A (100)-oriented surface of Bi2Se3 (bismuth selenide) [P21/m] (film thickness 21.7 Å) was studied in WC, where its ionization potential (IP) equals 5.6 eV.